Calculated properties

1. Mg7MoInSn7Sb16 (101) surface (P1): r2SCAN+rVV10 surface energy γ 0.55 J m⁻²
2. Dy15Mg2I16Cl31 (P1), (001) surface: r2SCAN+rVV10 surface energy γ 0.09 J m⁻²
3. Ni3Pt7 (11-2) surface (C2/m): r2SCAN surface energy γ 1.69 J m⁻²
4. KCaBiF6 (Cmcm), (010) surface: r2SCAN surface energy γ 0.27 J m⁻²
5. WRe3Fe4P4 (101) surface (Pmc21), spin polarisation off: r2SCAN surface energy γ 2.40 J m⁻²
6. Ti2Co2SnTe (102) surface (I-42d), spin polarisation off: r2SCAN surface energy γ 1.87 J m⁻²
7. Gd2RhAg (212) surface (P4/mmm): r2SCAN (remark: perhaps lowered by a distortion) surface energy γ 1.03 J m⁻²
8. TlLa3Hf5Se3S10 (001) surface (C2/m): r2SCAN surface energy γ 0.11 J m⁻²
9. Ag2HgGeSeS3 (010) surface (Cm): r2SCAN surface energy γ 0.34 J m⁻²
10. La2SnSb2Te2Se (001) surface (P4/nmm): r2SCAN+rVV10 surface energy γ 0.28 J m⁻²
11. Al23VTe12S24 (100) surface (P1): r2SCAN surface energy γ 0.54 J m⁻²
12. ScZrRe3Al (0001) surface (P63mc): PBEsol surface energy γ 2.36 J m⁻²
13. NiIn3 (101) surface (I4/mmm), spin polarisation off: RPBE surface energy γ 0.49 J m⁻²
14. WMoO6 (P-1), (102) surface: r2SCAN+U+rVV10 surface energy γ 0.60 J m⁻²
15. Li3SbSe4 (010) surface (Pna21): r2SCAN+rVV10 surface energy γ 0.36 J m⁻²
16. Ga15AlHfSn7O40 (P1), (021) surface: r2SCAN surface energy γ 1.08 J m⁻²
17. SrCeGd11Cu3O24 (001) surface (P-1): r2SCAN (remark: may be polar) surface energy γ 1.04 J m⁻²
18. ordered CoGa0.25Al0.75 (110) surface (Im-3m): r2SCAN surface energy γ 2.13 J m⁻²
19. SmRu2Ge2 (I4/mmm), (001) surface, another cut: r2SCAN surface energy γ 1.36 J m⁻²
20. ordered LiMg0.5Zn0.5As (111) surface (I-42d): r2SCAN surface energy γ 0.64 J m⁻²
21. TiMo7N12 (011) surface (Cm): PBEsol surface energy γ 1.94 J m⁻²
22. Li2RhBi (F-43m), (210) surface: r2SCAN+rVV10 surface energy γ 1.02 J m⁻²
23. CuTcO4 (P3121), (10-10) surface: r2SCAN+U+rVV10 (remark: perhaps lowered by a distortion) surface energy γ 0.36 J m⁻²
24. Be2InSi2N5 (211) surface (C2): r2SCAN (remark: may be polar) surface energy γ 2.44 J m⁻²